Simulation summary

r2SCAN+rVV10 predicts that the reaction H2O(g) → OH* + H* (dissociative adsorption; OH goes to the In atom and H to the N atom) at two top atoms that face each other across a trough (bare In and bare N) on unpassivated clean InN(10-10) surface (1.61 nm² cell) has a product-state bond length of the newly formed O–In bond of 2.05 Å and a product-state bond length of the newly formed H–N bond of 1.03 Å.